First-principles data

## KPb(CO3)2 (C2/c)
DFT-r2SCAN results
states at Fermi level with spin-orbit coupling: 0.23 per eV per atom

## Y2Ni15Ir2 (R-3m)
DFT-r2SCAN results
states at Fermi level with spin-orbit coupling: 0.98 per eV per atom
cohesive energy with spin-orbit coupling: 4.89 eV/atom

## In3Sb (P63/mmc)
r²SCAN+rVV10 results
states at Fermi level with spin-orbit coupling: 0.29 per eV per atom

## V4W4Mo (I4/mmm)
DFT-r2SCAN results
states at Fermi level with spin-orbit coupling: 0.75 per eV per atom

## W3Ru (Pm-3n)
DFT-r2SCAN results
states at Fermi level with spin-orbit coupling: 1.10 per eV per atom
cohesive energy with spin-orbit coupling: 7.11 eV/atom

## Sr3Pt7Zn2 (R-3m)
DFT-r2SCAN results
states at Fermi level with spin-orbit coupling: 0.50 per eV per atom

## Pt4Au5 (I4/mmm)
DFT-r2SCAN results
states at Fermi level with spin-orbit coupling: 0.61 per eV per atom

## Li3Np3TiS8 (R-3m)
DFT-r2SCAN results
states at Fermi level with spin-orbit coupling: 0.13 per eV per atom

## TaNb2Ir (P42/mmc)
DFT-r2SCAN results
states at Fermi level with spin-orbit coupling: 0.46 per eV per atom
cohesive energy with spin-orbit coupling: 7.18 eV/atom

## Sr2ZrRh4Sb3 (P-4m2)
DFT-r2SCAN results
states at Fermi level with spin-orbit coupling: 0.52 per eV per atom

## Cr2SbS2 (P21/m)
DFT-r2SCAN results
states at Fermi level with spin-orbit coupling: 0.29 per eV per atom

## Ca4Au5Zn3 (Pm)
DFT-r2SCAN results
states at Fermi level with spin-orbit coupling: 0.49 per eV per atom